First-principles data

NiAs-type NiTe in P63/mmc | DFT (PBEsol) | incompressibility 119 GPa [experimental value: bulk modulus = 103 GPa]
Bi<sub>2</sub>GeSb<sub>2</sub>Te<sub>7</sub> in P-3m1, no. 164 | rVV10 | incompressibility 35 GPa